First-principles data

TiW2NbO8 (Imm2), (010) surface, 3.4 Å film | TM (remark: doubtful: it includes the strain energy of another functional's geometry) | surface energy σ 1.32 J m-2
Ru4CoNi3 (Imm2) | PBEsol+DMFT | max. long-lived d moment (PM state) 0.562 Bohr magnetons | largest instantaneous d-electron local moment 1.614 Bohr magnetons | quasi-particle mass in units of the bare band mass 1.522
orthorhombic PbCdSnTe<sub>3</sub> (#44), (010) facet, 9.4 Å film | HSE (remark: doubtful: it includes the strain energy of another functional's geometry) | surface energy σ 0.19 J m-2
trigonal PtSbSe (#156), Mo atom occupying a Sb lattice site, 1 in 9 | GGA-PBEsol | ΔE<sub>sub</sub> 1.23 eV
Ni3Cu (I4/mmm), neutral Ni vacancy (site 3 of 3), 32-atom cell | GGA-PBEsol | electronic density of states near the Fermi level (within about 0.4 eV) 1.494 states/eV per atom | degree of spin polarisation around E<sub>F</sub> -47.10 % | total magnetization of the cell 11.56 Bohr magnetons | largest local spin magnetic moment μ<sub>spin</sub> 0.558 Bohr magnetons
SrMg2N2 (P4mm), Cu substituting for Mg, 8.33% Cu | PBEsol+D3(BJ) | total magnetization of the cell 1 Bohr magnetons | largest local spin magnetic moment μ<sub>spin</sub> 0.217 Bohr magnetons
monoclinic Mg<sub>12</sub>Nd (#12), neutral H at an interstitial site, 26-atom cell, Mg-rich | PET-OMat-S (machine-learned potential) | formation energy E<sub>f</sub> -0.06 eV
Cs4Cl3Br (I4/mmm) | MACE-MPA-0 (machine-learned potential) (remark: without LO-TO splitting) | maximum zone-center phonon frequency (no LO-TO splitting) 113 cm^-1
hexagonal indium(I) selenide (In<sub>2</sub>Se) (#194) | PET-OMat-S (machine-learned potential) | V/N 30.2 A^3/atom
rhombohedral In<sub>6</sub>GaN<sub>7</sub> (#148) | PET-MAD-S 1.6 (machine-learned potential) | G<sub>VRH</sub> 106.7 GPa | modulus of elasticity (Hill average) 269.8 GPa | C11 354.5 GPa | C12 119.4 GPa | C13 96.86 GPa | C33 378.5 GPa
tetragonal YHfCu<sub>4</sub> (#123), (101) facet, 9.3 Å film | SG4 (remark: doubtful: it includes the strain energy of another functional's geometry) | surface energy σ 1.92 J m-2
Rh2NiAl3 (P4/mmm), (110) surface, 4.2 Å film | r²SCAN | mean nearest-neighbour distance 2.486 angstrom | slab thickness d between the centres of the outermost atoms 2.148 angstrom | minimum nearest-neighbour distance 2.438 angstrom
FeCo<sub>4</sub>Pt, film, in (10-10) orientation,, about 10 Å thick, with Pd for the outermost Co | GGA-PBEsol | mean nearest-neighbour distance 2.404 angstrom | distance between the outermost atomic planes 9.532 angstrom | nearest-neighbour separation between a substitutional atom and the host film 2.445 angstrom
hexagonal CrIr<sub>3</sub> (#194), (0001) facet, 4.3 Å film | PBEsol+DMFT | theoretical band gap 0.00 eV
Sr2SnSb2 (P4/mbm) | HSE | theoretical band gap 0.00 eV
tetragonal La<sub>2</sub>Y<sub>4</sub>Sn<sub>3</sub>N<sub>2</sub> (#119) | SevenNet-0 (machine-learned potential) | ΔH<sub>f</sub> -1.06 eV per atom